DFT results

When monoclinic Al1 Ga3 In2 N6 [Cm] is calculated with MACE-MPA-0+D3(BJ) (machine-learned potential) (remark: without LO-TO splitting), the maximum zone-center phonon frequency (no LO-TO splitting) is 705 cm-1.